Computed values

Compound	Symmetry	System	Theory	Remark	Energy relative to the C222 order with 67% unlike pairs [meV/atom]
SnSi2O6	C222, No. 21	P2 order with 33% unlike pairs	SevenNet-0 (machine-learned potential)	doubtful: a label or description may not fit the structure that was computed	24.05